{"compound": "CdZn3S3Te", "space_group": "R3m", "method": "HSE06", "computed lowest direct bandgap [eV]": 2.029}
{"compound": "orthorhombic ordered Mg0.75Cd0.25F2", "space_group": "Cmmm", "system": "+3% (100) biaxial strain", "method": "LDA", "remark": "doubtful", "hole effective mass (harmonic mean over directions) [m0]": 1.586}
{"compound": "tetragonal CO2 (carbon dioxide)", "space_group": "P42/mnm", "system": "pressurized to 4 GPa", "method": "MVS", "electron band mass [m0]": 0.81}
{"compound": "tetragonal Nb5MoRu4", "space_group": "P4/mmm", "method": "HSE06", "computed energy band gap [eV]": 0.00}
{"compound": "monoclinic MnFe3PdNi", "space_group": "Pm", "method": "PBEsol", "net magnetic moment μ [Bohr magnetons per atom]": 1.54}
{"compound": "cubic CrCd3Te4", "space_group": "P-43m", "method": "r2SCAN", "net magnetic moment μ [Bohr magnetons per atom]": 0.50}
{"compound": "corundum-type V2O3", "space_group": "R-3c", "system": "at 3 GPa", "experiment": "V2O3 (R-3c) at ambient pressure: ordered moment 1.2 μB (for V)", "method": "SCAN+rVV10", "near-Fermi-level density of states (DOS, window half-width ≈ 0.2 eV) [states/eV per atom]": 0.432, "spin polarisation near the Fermi level [%]": 100, "highest spin magnetic moment among all atomic sites [μB]": 1.887}
{"compound": "orthorhombic Ta3Ti2W3", "space_group": "Immm", "method": "HISS", "computed energy band gap [eV]": 0.00}
{"compound": "orthorhombic LuTiNO2", "space_group": "Imma", "method": "WC", "computed energy band gap [eV]": 0.32}
{"compound": "rhombohedral InSCl", "space_group": "R3m", "method": "r2SCAN+D3(BJ)", "Hill shear modulus [GPa]": 10.09, "aggregate Young's modulus Y (VRH) [GPa]": 26.76, "elastic stiffness constant C11 [GPa]": 66.65, "elastic stiffness constant C12 [GPa]": 22.66, "elastic stiffness constant C13 [GPa]": 11.26}
{"compound": "1T-niobium disulfide", "system": "ε_[1-100] = +2.4%, uniaxial", "method": "rev-vdW-DF2", "cell volume per atom [Å³/atom]": 19.2}
{"compound": "NiWSe4", "space_group": "P2/c", "system": "+1.5% uniaxial strain along [100]", "method": "r2SCAN", "longest Ni bond length in the first coordination shell [angstrom]": 2.447, "average lateral strain [%]": -0.579}
{"compound": "orthorhombic Sr2CdBi2", "space_group": "Cmc21", "system": "cell parameters taken from Sr2MgBi2", "method": "PBEsol", "average distance from each atom to its closest neighbor [angstrom]": 3.113, "mean Cd-site bond distance (CN = 4) [angstrom]": 2.997}
{"compound": "tetragonal Ta3Nb2Rh", "space_group": "P4/mmm", "method": "r2SCAN", "mass per unit volume [g/cm3]": 13.32, "average distance from each atom to its closest neighbor [angstrom]": 2.812, "lattice constant a [angstrom]": 3.267, "lattice parameter c [angstrom]": 9.711, "mean Nb-site bond distance (CN = 14) [angstrom]": 3.019}
{"compound": "In3GaAs4", "space_group": "I4/mmm", "system": "-0.8% biaxial strain in the (001) plane", "method": "PET-OMat-S (machine-learned potential)", "energy relative to the unstrained structure [meV/atom]": 1.163, "average in-plane normal stress (+ tensile, − compressive) [GPa]": -1.040}
{"compound": "trigonal Pt7Pd2", "space_group": "P-31m", "method": "PET-OMat-S (machine-learned potential)", "cell volume per atom [Å³/atom]": 15.5}
{"compound": "monoclinic La2CoAg", "space_group": "P21/m", "system": "ε_[010] = +0.75%, uniaxial", "method": "r2SCAN", "cell volume per atom [Å³/atom]": 25.4}
{"compound": "rhombohedral MgTiBr6", "space_group": "R-3", "method": "r2SCAN", "softest optical mode frequency at q = 0 (negative if unstable) [cm⁻¹]": 65.16}
{"compound": "tetragonal ordered Ta0.625Nb0.375", "space_group": "P4/mmm", "method": "SOGGA", "formation enthalpy [eV atom⁻¹]": 0.00}
{"compound": "cubic ordered Sr3Al0.5In0.5O", "space_group": "Fm-3m", "method": "r2SCAN", "cell volume per atom [Å³/atom]": 28.0}
{"compound": "hexagonal TaNiGa", "space_group": "P-62m", "system": "cell parameters taken from ZrNiGa", "method": "r2SCAN", "computed energy band gap [eV]": 0.00}
{"compound": "YBiO2Se", "space_group": "Cmcm", "system": "+2.4% biaxial strain in the (100) plane", "method": "HSE06", "lattice constant a [angstrom]": 5.374, "unit-cell edge length b [angstrom]": 12.37, "lattice parameter c [angstrom]": 5.566, "mass per unit volume [g/cm3]": 7.343, "average distance from each atom to its closest neighbor [angstrom]": 2.471, "smallest first-neighbour distance of oxygen [angstrom]": 2.260}
{"compound": "Mg4PdAg2", "space_group": "R-3m", "method": "HISS", "computed energy band gap [eV]": 0.00}
{"compound": "rhombohedral Mo15Sn2Se19", "space_group": "R-3c", "system": "-1% (0001) biaxial strain", "method": "PBEsol", "remark": "without LO-TO splitting", "highest-frequency Γ mode without LO–TO splitting [cm⁻¹]": 316}